DFT results

According to r²SCAN+U+rVV10, VTlF2 [R-3m, No. 166] has an E_f of -2.05 eV atom⁻¹.

According to r²SCAN+rVV10, BaNa4Sb2 [R-3m, No. 166] has an E_f of -0.76 eV atom⁻¹.

According to r²SCAN, Sr3Mg7Ag4 [C2/m] has an E_f of -0.18 eV atom⁻¹.

At the r²SCAN level, Pt6Pd2V [C2/m, No. 12] shows an E_f of -0.23 eV atom⁻¹.

At the r²SCAN+U level, TiCrYO5 [Pbam, No. 55] shows an E_f of -3.28 eV atom⁻¹.

At the r²SCAN level, AlAu6Ag [P4/mmm, No. 123] shows an E_f of -0.13 eV atom⁻¹.

At the r²SCAN level, Y3MoC3 [Cmcm] shows an E_f of -0.46 eV atom⁻¹.

According to r²SCAN, Ru4NbZr3 [Pmmm, No. 47] has an E_f of -0.59 eV atom⁻¹.

According to r²SCAN+rVV10, C18H12N4 [P-1] has an E_f of 0.12 eV atom⁻¹.

At the r²SCAN level, V6PdAs [Pm-3] shows an E_f of -0.29 eV atom⁻¹.

At the r²SCAN+rVV10 level, C11H11BrN2O2 [P2_1, No. 4] shows an E_f of -0.10 eV atom⁻¹.

At the r²SCAN level, PtRhNi2 [I4/mmm, No. 139] shows an E_f of -0.06 eV atom⁻¹.

According to r²SCAN+rVV10, SnRbCl2F [P2_1/m, No. 11] has an E_f of -2.05 eV atom⁻¹.

According to r²SCAN, BiAuPtPd [F-43m, No. 216] has an E_f of -0.09 eV atom⁻¹.

At the r²SCAN level, Y2PdAs2 [P63mc] shows an E_f of -1.49 eV atom⁻¹.

According to r²SCAN, Pd2PtCu4 [Immm] has an E_f of -0.04 eV atom⁻¹.